Simulation summary

Task: estimate the PBE0-1/3 result for substitutional S on the Se site in Gd1 Na1 Se2 [R-3m, #166] (7.14% S doping) (remark: doubtful: the k-points may have missed a band edge, or a crossing of bands).
Answer: computed largest eigenvalue gap in the neighborhood of the Fermi level 4.499 eV and computed energy gap between occupied and unoccupied states 4.499 eV

Task: estimate the HSE result for substitutional Ga on the Sn site (site 4 of 4) in Ag1 Au4 Pd3 Sn8 [P-3m1, #164] (1/24 substitution).
Answer: density of states N(E) averaged over approximately EF ± 0.4 eV 0.294 states/eV per atom